Simulation summary

formula	symmetry	system	theory	remark	result
SnTiF6	Fm-3m	-	DFT (LDA)	-	formation enthalpy -3.23 eV/atom
PdCuAsO	P4/nmm	-	MS-B86bl	doubtful: it includes the strain energy of another functional's geometry	formation enthalpy -0.25 eV/atom
Ba2CdIn7	P-4m2	-	DFT (r2SCAN)	doubtful	average DOS within approximately ±0.2 eV of the Fermi level 0.318 states/eV per atom
NbFe2Co8	C2/m	-	DFT-PBEsol	-	smallest first-neighbour distance of iron 2.423 Å; longest Fe bond length in the first coordination shell 2.542 Å
Au4Ag2Li3	C2/m	-	PET-OMat-S (machine-learned potential)	-	lowest zone-center optical phonon frequency (negative if imaginary) 55.09 cm^-1
TaRu3	Pmm2	on the lattice of CrRu3	LDA (VWN)	-	average DOS within approximately ±0.2 eV of the Fermi level 0.968 states/eV per atom; avg. Fermi velocity vF 4.011 10⁵ m/s
W2ZnC	R-3m	-	hybrid DFT (HSE06)	-	calculated band gap 0.00 eV
RbTlSc2Se4	P-6m2	-	GAM	-	C13 20.27 GPa; C33 70.87 GPa; C44 17.67 GPa; Poisson's ratio (Hill) 0.265; polycrystalline longitudinal elastic wave velocity vl 3.561 km/s; polycrystalline shear wave velocity 2.015 km/s
Hf3Co3Cu4	P3m1	-	optPBE-vdW	-	average DOS within approximately ±0.2 eV of the Fermi level 0.995 states/eV per atom; spin polarisation near the Fermi level -40.75 %; max. atomic spin moment ms 1.715 Bohr magnetons
BaLaCuS3	Cmcm	-	MACE-MPA-0 (machine-learned potential)	-	formation enthalpy -1.73 eV/atom
Cu3AuSn6	R-3m	-	DFT (r2SCAN)	-	calculated band gap 0.00 eV
AgCuPdSn	Pmmm	-	DFT (LDA)	-	average DOS within approximately ±0.2 eV of the Fermi level 0.379 states/eV per atom; avg. Fermi velocity vF 8.592 10⁵ m/s
Ba3Pd2Ag2	Immm	-	PET-OMat-S (machine-learned potential)	-	Hill shear modulus 12.77 GPa; Hill Young's modulus EH 33.49 GPa; Poisson's ratio (Hill) 0.311; polycrystalline longitudinal elastic wave velocity vl 2.710 km/s; polycrystalline shear wave velocity 1.419 km/s; Debye temperature from elastic constants 149.7 K
TiTa2Cu	P4mm	-	PET-OMat-S (machine-learned potential)	-	compression modulus 147 GPa
Co3PtCu4	P2/m	(001) in-plane biaxial strain of +1.6%	DFT (r2SCAN)	-	longest Pt bond length in the first coordination shell 2.684 Å; εzz (z normal to the (001) plane) -2.567 %
Fe5Ni6Al	Immm	+0.75% uniaxial strain along [001]	DFT-PBEsol	-	longest Ni bond length in the first coordination shell 2.549 Å; average lateral strain -0.281 %